According to HSE12, Cu4 P1 (space group I4/m) (at the lattice parameters of Cu4As) (remark: without LO-TO splitting) has a maximum zone-center phonon frequency (no LO-TO splitting) of 183 cm^-1.
At the r²SCAN+D4 level, Al5 As1 N2 P2 (space group I-4m2) (P = 6 GPa) shows a minimum optical phonon frequency ω_min at the Γ point (imaginary modes negative) of 77.17 cm^-1, a ⟨ε∞⟩ of 7.070, a direction-averaged n(0) of 2.659 and a birefringence Δn (ne − no) of 0.090.
According to PBEsol, Ca2LaNbO6 (space group R3) (at 8 GPa) has a static k value of 18.7. Measurements on Ca(La0.5Nb0.5)O3 (alloy, perovskite, P21/c) at ambient pressure find a static permittivity of 23 (ceramic, microwave frequency).
According to HSE06, As1 Cl6 K2 Tl1 (space group R3) (+1.6% equibiaxial strain in (11-20), other strain components zero) (remark: doubtful: the cells may differ in a second way, such as a distortion that only some of them made, so their differences needn't come from the stated change; without LO-TO splitting) has a maximum zone-center phonon frequency (no LO-TO splitting) of 264 cm^-1.